Computed values

[r2SCAN meta-GGA] single Sn interstitial in amorphous SiOₓ, x = 1.5, charge +2, Fermi level at the gap centre, ⟨lowest-energy site⟩ averaged over the simulation cells (remark: not checked against measurements; the glass is a bond-switching model): solution energy (against bulk Sn) = 4.21 eV, solution energy (against a free Sn atom) = 1.08 eV
[r2SCAN meta-GGA] titanium boride TiB2 [#191], W_{i} (remark: not checked against measurements; may not be converged with the cell's size; it pushes an atom of Ti off its site): solution energy (against bulk W) = 13.26 eV
[PBE0-D3(BJ) on r²SCAN+rVV10 geometries] hydrogenated amorphous SiCN with 39 atomic percent hydrogen (simulated as Si36N22C28H54), one CO molecule, min.-energy site, 1 cell, d(center–nearest atom) = 2.4 Å in pristine glass, min. contact d(C···H) = 2.45 Å (remark: not checked against measurements; the glass is a bond-switching model; for the intact gas, which may also react with the glass): solution energy (from the free gas, negative if bound) = -0.19 eV
[r2SCAN meta-GGA] nickel silicide Ni3Si [#221], N_{i}, lowest-energy site, N coordinated by 6 Ni, N from NH3 with H2 released (remark: not checked against measurements): solution energy (without zero-point energy) = 2.97 eV, solution energy (with zero-point energy) = 2.58 eV
[PBEsol on rescaled r²SCAN geometries] Al [#225], B bound to a monovacancy, B–Al coordination number 5, vacancy formation term included, B chemical potential of α-rhombohedral boron (remark: not checked against measurements): solution energy (without zero-point energy) = 2.15 eV
[RPBE on r²SCAN geometries] TiN [Fm-3m], interstitial Ru (remark: not checked against measurements): solution energy (against bulk Ru) = 8.94 eV
[DD-PBE0 on r²SCAN geometries] K interstitial in a-SiBCN with 8% H, charge +1, Fermi level at the gap centre, ⟨lowest-energy site⟩ averaged over the simulation cells (remark: not checked against measurements; the glass is a bond-switching model; the guest binds to a flaw of the glass in some cells; the glass settled further in some cells): solution energy (against a free K atom) = -2.50 eV
[optB86b-vdW on r²SCAN geometries] tungsten silicide WSi2 [#139], Ag_{i} (remark: not checked against measurements; may not be converged with the cell's size): solution energy (against bulk Ag) = 6.73 eV
[r2SCAN meta-GGA] an extra Al atom in fluorosilicate glass (SiOF) with 7% F, charge +3, Fermi level at mid-gap, mean over cells' lowest sites (remark: not checked against measurements; the glass is a bond-switching model): solution energy (against bulk Al) = 4.38 eV, solution energy (against a free Al atom) = 0.79 eV
[r²SCAN on r²SCAN+rVV10 geometries] OSG (SiCOH) with one methyl group per three Si atoms (modeled as Si30C10O55H30), one H2O molecule, min.-energy site, 1 cell, d(center–nearest atom) = 2.68 Å in pristine glass, min. contact d(H···O) = 2.14 Å (remark: not checked against measurements; the glass is a bond-switching model): solution energy (from the free gas, negative if bound) = -0.34 eV
[r2SCAN meta-GGA] Ir atom dissolved interstitially in amorphous HfSiO4, charge -1, Fermi level at the gap centre, ⟨lowest-energy site⟩ averaged over the simulation cells (remark: not checked against measurements; a learned potential made the glass): solution energy (against bulk Ir) = 3.89 eV, solution energy (against a free Ir atom) = -3.21 eV
[PBEsol on r²SCAN geometries] Ta2AlC [P63/mmc], Ru on C's site (remark: not checked against measurements): solution energy (against bulk Ru and diamond) = 7.20 eV